Simulation summary

At the r2SCAN meta-GGA level, an α-In₂Se₃-type Ga₂S₃ monolayer (biaxial strain: +4%, polarization reversal: uniform, lattice: fixed) (remark: not checked against measurements; rough) shows a barrier out of a deeper well on the path of 29 meV per 5-atom cell.